According to r²SCAN, an extra Ag atom in organosilicate glass (SiCOH) with CH2 as a quarter of its bridges (charge +1, mean over cells) (remark: not checked against measurements; the glass is a bond-switching model) has an effective migration barrier over 10 Å, measured from the lowest site of 0.74 eV.
At the r2SCAN+rVV10 with HSE06 band edges level, interstitial Ag in GaAlSb2 (P-4m2) (an ordered alloy) (remark: a lower state may be missing; the guest may have taken a host atom's site; spin-orbit coupling matters here, and is left out; less sure for a partly filled d or f shell) shows a trap level Et − Ev (+/−) of 0.92 eV and a trap depth Ec − Et (+/−) of 0.17 eV.
At the ωB97M-V/C-PCM//B3LYP-D4 level, the reaction of HF with MoO2(OH)–OMoO2OH (model compound for MoO3) that cleaves the Mo–O linkage in aqueous solution (6 additional explicit water molecules, 1 M etchant, pathway in which the metal first binds the incoming group) (remark: this method missed its lab check; includes the metal's uptake of water; the metal may hold too few waters; forms with a further bridge, which can be much lower, were left out) shows a product-complex free energy at 25 °C, referenced to the free reactants of -17.3 kJ/mol.
According to HSE06 ΔSCF on r2SCAN+rVV10 geometries, a C atom (bonded to H and 3 F) of intact adsorbed CHF3 on fluorinated monoclinic HfO2(001), with 7.6 bridging F per nm² (coverage 0.95 per nm²) (remark: not checked against measurements; one of several forms of this termination; the surface is metastable, as it has a lower form; less sure, as electrons probably drifted into a level that the hole pulls down) has a C 1s core-level binding energy shift ΔEB referenced to C coordinated by H and 3 F in the free CHF3 molecule of -0.77 eV.
At the r2SCAN+rVV10 level, the band of the O-H stretch of weakly hydrogen-bonded OH bonded to Si (2 modes per cell) at the reacting site after the step In-O-H* + HfCl4 → In-O-HfCl3* + HCl (earlier: InMe3 binds at O-H and loses Me as CH4, then H2O replaces the grafted group's Me with OH, releasing CH4 (twice)) on α-cristobalite SiO2(101) with 4.9 single silanols per nm² (1.6 nm² cell) (remark: such values missed their lab check in r2SCAN+rVV10; the product may have lower forms) shows an ω_harm (intensity-weighted mean) of 3763 cm-1 and a harmonic vibrational frequency upon H-to-D isotopic substitution of 2740 cm-1.
According to B3LYP-D4/C-PCM with no outer waters, aqueous [Ge(C9H6NO)(OH)4]⁻ (octahedral, singlet, ligand bound by 1 phenolic O and 1 ring N; ligand, in any protonation state: 8-hydroxyquinolinate) has an internuclear distance between the most positively charged H and the O bonded to it of 0.967 Å, a zero-point energy (ZPE) of 483.1 kJ/mol and a coordination number of the Ge center of 6.
At the rev-vdW-DF2 level, TiCl4 adsorbed on the Al-terminated (110) face of Al3Ti after preadsorption of 5.7 C2H5 species per nm² (1.4 nm² of surface per periodic cell) shows a change in work function due to adsorption of 0.41 eV and an ω_max of the adsorbate (harmonic) of 484 cm-1.
At the r2SCAN+rVV10 level, W on Te's site in free-standing monolayer 2H-MoTe2 (remark: such values missed their lab check) shows a trap level Et − Ev (0/−) of 0.89 eV, a trap depth Ec − Et (0/−) of 0.28 eV, a charge-state transition energy E(0/-1) on the absolute vacuum scale of -4.19 eV, a trap level Et − Ev (−/2−) of 1.66 eV, a trap depth Ec − Et (−/2−) of -0.49 eV and a charge-state transition energy E(-1/-2) on the absolute vacuum scale of -3.42 eV.
According to PBEsol on HSE06 geometries, the Fe-As pair (FeGa–AsN) in gallium nitride (GaN) (charge +1, spin 2, about C3v symmetry, nucleus: Ga with 4 N at 1.94 to 1.95 Å, 3.25 Å from the atom with the most spin, mean of 6 alike) (remark: may be spin-contaminated; the isotropic part lacks core polarization) has an A_iso(⁶⁹Ga) of 15.6 MHz and a dipolar hyperfine coupling T(⁶⁹Ga) (A∥ = A_iso + 2T) of 1.69 MHz.
According to r2SCAN ΔSCF, a Ga atom (with a share of the trapped electrons; neighbours O at 1.91, 1.92 and 2.02 Å; nearest metal Zn at 2.54 Å; 1.55 Å from the defect) at an O vacancy with one H 2.7 Å away (charge -1; as H on metal; the missing O was bonded to 1 In, 1 Ga and 1 Zn; the metals nearest to the vacant site are Ga at 1.6 Å, Zn at 1.7 Å, In at 2.3 Å, Zn at 3.2 Å and Zn at 3.7 Å) in In-Ga-Zn oxide (amorphous, 5:1:6 metal atomic ratio) (remark: not checked against measurements; a learned potential made the glass; it may ionize in a larger cell; metals trap two of the electrons, and in HSE06 such forms are almost never as stable as charge +1; without the cell's charged background, about 0.2 eV higher per unit of positive charge) has a Ga 2p core-level binding energy shift relative to the Ga average in the defect-free film of -0.53 eV.
According to r2SCAN-D4//ωB97X-D3(BJ), the gas-phase dissociation PtCl2(cod) → PtCl(cod) + Cl (cod: 1,5-cyclooctadiene) (remark: not checked against measurements) has a D_0 of 3.74 eV.
At the r2SCAN on r2SCAN+rVV10 geometries level, an N atom (in C4H12GaN2; bonded to 2 C and Ga) of the adsorbed product of the step O-H* + Ga(NMe2)3 → O-Ga(NMe2)2* + HNMe2 on hydroxylated (0001) surface of wurtzite ZnO with 5.6 bridging OH groups per nm² (surface coverage 0.92 nm⁻²) (remark: the slab has an unscreened polarization field; the product may have lower forms) shows an initial-state Bader charge of N (no core hole) of -1.30 e, a Bader charge on N in the core-hole state, including the charge of the hole of -1.20 e and a Bader electrons gained by the adsorbate upon core-hole creation (overestimates the charge transfer) of 0.21.
According to r2SCAN molecular dynamics, the recoil ejection of Cl from the surface of initially bare Mo(110), then modified (added Cl: 10.7 per nm²) (kick along the outward normal to the Cl atom, which has 1 Cl-Mo bond to the surface and is outermost, 0.84 nm² cell at 0 K, one trajectory after a recoil of 3.488 eV) has a peak magnitude of the restoring force acting on the Cl recoil of 1.59 eV/Å, a Cl height change z − z0 at the peak restoring force of 0.58 Å, an angle between the flight direction and the surface normal as the Cl comes clear of 0 degrees, a lateral KE of the ejected Cl as it comes clear of 0.00 eV, an instantaneous kinetic energy of the substrate atoms as the Cl breaks clear of 0.18 eV and a displacement of the most displaced slab atom as the chlorine atom clears the surface of 0.30 Å.
According to binary-encounter-Bethe (BEB) theory on G0W0 levels//ωB97X-D3(BJ), gaseous RuCl2(OH) (name: dichloro(hydroxo)ruthenium) (remark: not checked against measurements; a ground state's spin is unsure) has an electron collisional ionisation rate coefficient in a Maxwellian plasma with kT_e = 2 eV of 3.2e-16 m³/s, an electron collisional ionisation rate coefficient in a Maxwellian plasma with kT_e = 3 eV of 2.8e-15 m³/s, an electron collisional ionisation rate coefficient in a Maxwellian plasma with kT_e = 5 eV of 1.9e-14 m³/s and an electron collisional ionisation rate coefficient in a Maxwellian plasma with kT_e = 10 eV of 1e-13 m³/s.
According to r2SCAN+rVV10, the band of the torsion of CH3 bonded to N (one mode per cell) at the reacting site after the step SiMe3(NMe2) → SiMe3* + NMe2* on bare Al(111) (1.1 nm² cell) (remark: such values missed their lab check in r2SCAN+rVV10; the product may have lower forms) has an ω_harm of 310 cm-1 and a harmonic vibrational frequency upon H-to-D isotopic substitution of 247 cm-1.
According to r²SCAN, a Zn atom (bonded to 4 O; to 5 O without the defect; 3.66 Å from the defect) at an O vacancy (charge 0; the missing O was bonded to 3 Ga; nearest metals Ga at 1.6 Å, Ga at 1.6 Å, Ga at 2.9 Å, Zn at 3.7 Å and Ga at 3.7 Å) in gallium zinc oxide (amorphous, 5 Ga per 1 Zn) (remark: not checked against measurements; a learned potential made the glass; with the core hole its sign may differ) has an initial-state contribution to the Zn 1s binding energy shift from the average over Zn atoms in the defect-free film of 0.17 eV and a Zn 1s binding energy shift in the initial-state approximation, relative to the same atom without the defect of -0.02 eV.